According to HSE06, ordered LuTe0.5S0.5 in R-3m has a lowest zone-centre optic mode frequency (negative when imaginary) of 101.5 1/cm.